DFT results

fluorite-type LuH2 by LDA => second-order elastic constant C44 84.34 GPa, Voigt-Reuss-Hill Poisson ratio ν_VRH 0.241, longitudinal sound speed in the polycrystalline material 4.406 km s⁻¹, speed of sound (shear waves, polycrystal) 2.575 km s⁻¹, elastic Debye temperature θD 396.4 K [experimental value: Debye temperature = 361 K]
Ga3AlP2Sb2 (Pmm2) by PBE => volume per atom 25.2 Å³/atom
MoWS4, 2D sheet by PBE => electron affinity (EA) 4.14 eV
monoclinic PbSiGe2 (Cm, No. 8) by PBE => near-Fermi-level density of states (DOS, window half-width ≈ 0.4 eV) 0.181 states/eV per atom